When Ca5Hg3 in I4/mcm is calculated with DFT (r2SCAN), the calculated band gap is 0.00 eV.
When AlBiO3 in R3m is calculated with DFT (r2SCAN), the V/N is 11.2 Å³ per atom.
We ran DFT (r2SCAN) on Ba8Ti3SiS16 in Cm and found that its calculated EP at the smallest direct gap is 0.07 eV.
We ran r²SCAN, at 300 K with vibrations on gadolinium fluoride in P63/m and found that its r2SCAN volume at 300 K including vibrational effects is 14.33 Å³ per atom.
When LuScW2N6 in R3 is calculated with hybrid DFT (HSE06), the calculated band gap is 2.43 eV.
We ran DFT (r2SCAN) on Li3GeS2Cl in P21/m and found that its net spin moment is 0.00 μB/atom.
We ran DFT (r2SCAN) on Zr4RaS8 in R3m and found that its V/N is 28.3 Å³ per atom.
We ran r²SCAN+rVV10 on BeLiRbF4 in P63 (remark: without LO-TO splitting) and found that its highest optical phonon frequency at Γ is 862 cm⁻¹.
We ran isotropic Eliashberg theory in r²SCAN on AlNb12Ge2Sb in Fm-3 and found that its r2SCAN-based critical temperature within the isotropic Migdal–Eliashberg formalism is 24.3 K.
We ran DFT (r2SCAN) on Tl2Ba3N4 in Pnna and found that its V/N is 21.4 Å³ per atom.
We ran r²SCAN, from the Fermi surface on BeWPaB in P212121 and found that its mean intraband plasma frequency is 2.02 eV.
We ran DFT (PBEsol) on Ti2ZnC in R-3m and found that its V/N is 13.2 Å³ per atom.